First-principles data

- CuSnF6 in P-1: AM05 (remark: doubtful) magnetization M 0.12 μ_B/atom
- Ba3SnS4 in Pmm2: r2SCAN lowest q = 0 optical phonon frequency ν_opt (minus sign if imaginary) 32.06 cm⁻¹
- TaAu2Cu in P4/mmm: EAM (force field) (remark: doubtful: it relaxed to a cell whose proportions differ from the given one's by over 8%) mean atomic volume 16.4 Å^3/atom
- ZrRhCuSi2 in I-4m2: PBEsol bulk modulus 182 GPa